With optB88-vdW, we obtain for ordered La2Ti2Si0.5Ge0.5O9 [No. 8] (remark: doubtful: it includes the strain energy of another functional's geometry) an alloy formation enthalpy from the C2/m parent compounds La2Ti2SiO9 and La2Ti2GeO9 of -0.666 meV per atom.